slab model of the orthorhombic Pbcn HfO₂ (100) surface (free-standing, 6 cation layers), Miller indices referred to a 4.9 × 5.7 × 5.2 Å cell, 1 H₂O adsorbed per 30 Å² surface cell on each side; r2SCAN on r2SCAN+rVV10 geometries (remark: not checked against measurements; sensitive to the arrangement of H); magnitude of the difference between its faces' vacuum levels 0.00 eV
a free-standing (100) film of 6 cation layers cut from monoclinic (P21/c) ZrO2, with 1 NH3 taken up on each face per 28 Å² cell; r2SCAN+rVV10 (remark: not checked against measurements; sensitive to the arrangement of H); magnitude of the difference between its faces' vacuum levels 0.00 eV; change in ionisation energy from the bare film (from the bulk band edge, mean of both faces) -1.95 eV
freestanding Hf₀.₅Zr₀.₅O₂ membrane with (001) faces and 6 cation layers, derived from the tetragonal P42/nmc polymorph, alternating Hf/Zr planes, NH replacing O at a coverage of 1 per 26 Å² per side, indexed to a 3.6 × 3.6 × 5.2 Å cell; PBEsol on r2SCAN+rVV10 geometries (remark: not checked against measurements; sensitive to the arrangement of H); magnitude of the difference between its faces' vacuum levels 0.00 eV
6-cation-layer unsupported (112) slab of anatase TiO₂ (space group I41/amd), H₂O coverage of 3 per 29 Å² on each side; r2SCAN+rVV10 (remark: not checked against measurements; some molecules are loosely bound and turn easily; sensitive to the arrangement of H); magnitude of the difference between its faces' vacuum levels 0.01 eV; change in ionisation energy from the bare film (from the bulk band edge, mean of both faces) -1.10 eV